Computed values

Q: What does r2SCAN ΔSCF give for a Ga atom (neighbours O at 1.84, 1.85 and 1.86 Å; H at 1.59 Å; nearest metal Zn at 2.88 Å; 1.59 Å from the defect) at an O vacancy holding one H (charge -1; as H on metal; the missing O was bonded to 1 In and 2 Ga; nearest metals Ga at 1.6 Å, Ga at 1.8 Å, In at 2.3 Å, Zn at 3.2 Å and Zn at 3.2 Å) in reduced-density amorphous InGaZnO4 (ρ = 4.75 g cm⁻³) (remark: not checked against measurements; a learned potential made the glass; metals trap two of the electrons, and in HSE06 such forms are almost never as stable as charge +1; without the cell's charged background, about 0.2 eV higher per unit of positive charge)?
A: The ΔEB(Ga 2p) with respect to the pristine-film Ga average is -0.29 eV.

Task: estimate the HSE06 ΔSCF on r2SCAN geometries result for a Ga atom (neighbours O at 1.92, 1.97, 1.97, 1.99 and 2.05 Å; H at 1.72 Å; nearest metal Ga at 2.69 Å; 1.72 Å from the defect) at interstitial H (charge -1; as H on metal; nearest metals Ga at 1.7 Å, Ga at 1.8 Å, Ga at 2.6 Å, Ga at 3.2 Å and Ga at 3.4 Å) in non-crystalline Ga2O3 (remark: not checked against measurements; a learned potential made the glass; usually not the lowest form at this charge; without the cell's charged background, about 0.2 eV higher per unit of positive charge).
Answer: ΔEB(Ga 2p) with respect to the pristine-film Ga average -0.92 eV

Task: estimate the HSE06 ΔSCF on r2SCAN geometries result for a metal with a share of the trapped electrons at interstitial H (charge -1; with two electrons trapped on metals) in a-In–Ga–Zn–O with cation ratio In:Ga:Zn = 2:3:1 (remark: not checked against measurements; a learned potential made the glass; without the cell's charged background, about 0.2 eV higher per unit of positive charge; some sites may ionize in a larger cell; some sites include a lasting rearrangement of the glass; most sites are probably less stable than at charge +1).
Answer: site-averaged Ga 2p CLS (7 Ga sites, site BE minus mean Ga BE in the defect-free film) -0.70 eV, minimum Ga 2p core-level binding-energy shift over 7 Ga sites (relative to the Ga mean in the defect-free film) -0.88 eV and shift in Ga 2p core-electron binding energy (ΔCEBE) from the Ga average of the film without defects, maximum of 7 gallium sites -0.34 eV

Q: What does HSE06 ΔSCF on r2SCAN geometries give for Ge_Ga in GaN (gallium nitride) (charge +1, atom: Ga with 4 N at 1.93 to 1.99 Å, 3.2 Å from the defect) (remark: such values missed their lab check, which had only other elements)?
A: The Ga 2p BE shift vs. pristine crystal is 0.50 eV.

Q: What does r2SCAN ΔSCF give for a Ga atom (with a share of the trapped electrons; neighbours O at 1.88, 1.88 and 1.88 Å; nearest metal In at 2.97 Å; 1.67 Å from the defect) at an O vacancy (charge 0; the missing O was bonded to 2 In and 1 Ga; nearest metals Ga at 1.7 Å, In at 1.9 Å, In at 2.0 Å, Ga at 3.7 Å and In at 3.7 Å) in amorphous indium-gallium oxide (1:1 In:Ga) (remark: not checked against measurements; a learned potential made the glass; the structure isn't a minimum in HSE06)?
A: The ΔEB(Ga 2p) with respect to the pristine-film Ga average is -0.37 eV.

Task: estimate the PBEsol ΔSCF on HSE06 geometries result for a Ga atom (bonded to 3 As at 2.38 to 2.44 Å; 3.2 Å from the defect's centre; 3.9 Å into the In0.5Ga0.5As from the interface) at an As vacancy (charge +1; 1.9 Å into the In0.5Ga0.5As from the interface) in a stack of Al2O3 film on a cation-terminated (001) In0.5Ga0.5As substrate (remark: atoms' shifts narrowly missed their lab check; one small model of the interface; the alloy is an ordered stand-in).
Answer: Ga 2p XPS chemical shift relative to the average binding energy inside defect-free In0.5Ga0.5As 0.35 eV, initial-state term of the Ga 2p XPS chemical shift, measured from the mean peak position within the In0.5Ga0.5As layer of the defect-free model 0.38 eV and ΔEB(Ga 2p), final-state component, referred to the average line inside the In0.5Ga0.5As in the defect-free structure -0.03 eV

Q: What does LAK ΔSCF on r2SCAN geometries give for a Ga atom (neighbours O at 1.87, 1.91, 2.00 and 2.09 Å; H at 1.59 Å; nearest metal Ga at 3.01 Å; 1.59 Å from the defect) at an O vacancy holding two H (charge 0; as two H on metals; the missing O was bonded to 1 In and 3 Ga; nearest metals Ga at 2.1 Å, Ga at 2.1 Å, In at 2.3 Å, Ga at 2.8 Å and In at 3.5 Å) in amorphous In-Ga oxide (In:Ga = 1:5) (remark: not checked against measurements; a learned potential made the glass)?
A: The ΔEB(Ga 2p) with respect to the pristine-film Ga average is -0.46 eV.